Sc8TeS3 [I4mm, #107] by DFT (PBEsol) (remark: doubtful: the cell and its end members may not have kept one structure) → mixing energy relative to Sc2S and Sc2Te in the P4/nmm structure 93.58 meV/atom